formula, case, functional, remark, formation energy at the VBM for charge state +1 [eV]
LN-type zinc metatitanate, "point defect Tm_Zn, at the chemical potential limit most favorable to the defect", r²SCAN with HSE06 band edges, further charges may be stable, -2.79